NbPS (space group Immm), neutral S-on-P antisite, 30-atom cell, from the pure elements; PBE; energy of formation: 0.44 eV
GeSi2N4 (space group Imma), neutral Ge vacancy, 56-atom cell; r2SCAN; total magnetic moment per cell: 4 Bohr magnetons; maximum spin magnetic moment on a single atom: 0.508 Bohr magnetons
In₂GaP₂As (space group P3m1, trigonal), Se at the As position, sublattice concentration 1/4; PBE; calculated energy gap between occupied and unoccupied states: 0.000 eV
Mo₂S₃Se (space group C2/m, monoclinic), atomically thin sheet, 2 monolayers; PBE+D3(BJ); calculated smallest direct gap: 1.481 eV
tin dioxide(0001) surface (space group P3₂21, trigonal), 6.3 Å slab; SCAN; valence band maximum below the vacuum level: 8.18 eV; vs measured: SnO2 (P42/mnm): ionisation energy = 8.6 eV
Ba2SeS3 (space group P1); PET-MAD-S 1.6 (machine-learned potential); bulk modulus: 34 GPa
Sn₂PbSi(010) surface (space group P2₁/m, monoclinic), 4.4 Å slab; r2SCAN; surface energy: 0.49 J/m^2
cerussite (PbCO3) (space group Pnma), (010) surface, 10.3 Å film; PBE; valence band maximum below the vacuum level: 6.74 eV
KHg₂(110) surface (space group Imma, orthorhombic), 4.3 Å slab; PBEsol (remark: doubtful); average DOS within approximately ±0.2 eV of the Fermi level: 0.576 states/eV per atom
1T-TiSe2 (space group P-3m1), Ta substituting for Ti, under -3.6% of biaxial strain in the (0001) plane, 1 in 9; PBE+D3(BJ); average DOS within approximately ±0.4 eV of the Fermi level: 0.376 states/eV per atom
KLaHfTiO6 (space group F-43m); PBE; calculated band gap: 2.35 eV
CuPt-ordered InAlP₂, Sn at the In position, sublattice concentration 1/7; PBE; cell parameter a: 4.037 Å; c-axis lattice parameter: 20.08 Å; average distance from the dopant site to its 4 nearest neighbors: 2.576 Å; ΔV_atom/V_atom: 0.325 %